DFT results

CuBi3O6 (space group No. 10), (110) face, d_slab = 12.6 Å / vdW-DF2 (remark: doubtful: it includes the strain energy of another functional's geometry) / E_surf: 0.71 J/m2
Sc2Cu2Zn3 (space group No. 12), (100) face, d_slab = 4.2 Å / r2SCAN / E_surf: 1.42 J/m2
BaHfAs2 (space group No. 194), (11-20) face, d_slab = 6.0 Å / PET-OMat-S (machine-learned potential) / E_surf: 0.74 J/m2
D019 Ti3Al, (10-11) face, d_slab = 10.1 Å / r2SCAN+D3(BJ)-ATM / E_surf: 2.51 J/m2
CuIrS2 (space group No. 10), (100) face, d_slab = 5.9 Å / PBEsol / E_surf: 1.05 J/m2
Y3Rh2Au3 (space group P-62m), (10-10) surface, 18.5 Å film / HISS (remark: doubtful: it includes the strain energy of another functional's geometry) / E_surf: 1.50 J/m2
CaAu3Sn3 (space group No. 11), (010) face, d_slab = 9.4 Å / r2SCAN+SOC (remark: doubtful: it includes the strain energy of another functional's geometry) / E_surf: 0.60 J/m2
La2NiAl4Ge2 (space group No. 139), (100) face, d_slab = 8.5 Å / HISS+SOC (remark: doubtful: it includes the strain energy of another functional's geometry) / E_surf: 1.12 J/m2